First-principles data

[DFT-r2SCAN] CsHS (P2_1/m), ε_biax = +0.5% in the (010) plane: lattice parameter along the a axis = 4.904 Å, unit-cell edge length b = 5.370 Å, unit cell dimension c = 7.301 Å, density = 2.933 g/cm^3, avg. NN distance rNN = 1.974 Å, shortest S nearest-neighbour distance = 1.344 Å
[DFT-r2SCAN] stannite Cu2CdGeTe4, +1.6% uniaxial strain parallel to [001]: lattice parameter along the a axis = 6.146 Å, unit cell dimension c = 12.19 Å, density = 5.932 g/cm^3, avg. NN distance rNN = 2.617 Å, shortest Cu nearest-neighbour distance = 2.575 Å, largest Cu–ligand distance in the first coordination shell = 2.575 Å [measured: unstrained Cu2CdGeTe4 (tetragonal, I-42m): a = 6.114 Å (XRD), density 6.05 g/cm³]
[DFT-r2SCAN] Mo3RuCN3 (Pm): lattice parameter along the a axis = 4.984 Å, unit-cell edge length b = 2.872 Å, unit cell dimension c = 5.718 Å, density = 9.001 g/cm^3, avg. NN distance rNN = 2.071 Å, β (conventional cell) = 93.24 degrees
[DFT-r2SCAN] Pb2GeSn (Pmm2), at 4.5 GPa: lattice parameter along the a axis = 4.429 Å, unit-cell edge length b = 4.477 Å, unit cell dimension c = 12.94 Å, density = 7.841 g/cm^3, avg. NN distance rNN = 2.700 Å, shortest Sn nearest-neighbour distance = 2.639 Å
[DFT-r2SCAN] ordered Mg0.75Zn0.25O (P-6m2), +2% uniaxial strain parallel to [11-20]: lattice parameter along the a axis = 3.460 Å, unit cell dimension c = 8.417 Å, density = 3.787 g/cm^3, avg. NN distance rNN = 2.013 Å, shortest O nearest-neighbour distance = 2.012 Å, largest O–ligand distance in the first coordination shell = 2.134 Å
[DFT-r2SCAN] Cd3Zn2STe4 (Cm): lattice parameter along the a axis = 14.61 Å, unit-cell edge length b = 4.408 Å, unit cell dimension c = 10.79 Å, density = 5.539 g/cm^3, avg. NN distance rNN = 2.607 Å, β (conventional cell) = 119.4 degrees
[DFT-r2SCAN] CaAg3Ga2 (Cmmm), ε_biax = +2% in the (001) plane: lattice parameter along the a axis = 5.407 Å, unit-cell edge length b = 9.945 Å, unit cell dimension c = 4.462 Å, density = 6.964 g/cm^3, avg. NN distance rNN = 2.808 Å, shortest Ag nearest-neighbour distance = 2.704 Å
[DFT-r2SCAN] BaIrRhO6 (P312), -0.5% uniaxial strain parallel to [0001]: lattice parameter along the a axis = 5.278 Å, unit cell dimension c = 5.538 Å, density = 6.567 g/cm^3, avg. NN distance rNN = 2.016 Å, shortest Ir nearest-neighbour distance = 1.928 Å, largest Ir–ligand distance in the first coordination shell = 1.928 Å